Simulation summary

At the r²SCAN with HSE06 band edges level, C on the P site (C_P) in BeCdSi₂P₄ [No. 82] shows a donor level (0/+) above E_v of 0.02 eV, a donor level (0/+) below E_c of 2.04 eV, an acceptor level (-/0) above E_v of 0.05 eV and an acceptor level (-/0) below E_c of 2.01 eV.
At the DFT-HSE06 level, O vacancy in γ-BiB3O6 [P21/c] (site 4e at 0.19 0.53 0.32) (remark: further charges may be stable) shows a transition level (0/2+) above E_v of 3.63 eV and a transition level (0/2+) below E_c of 1.30 eV.